GeSi₃O₈ [P321] (P321 configuration, 12% heteroatomic pairs) was studied in r2SCAN, where its ΔE relative to the P3 configuration equals -4.415 meV per atom.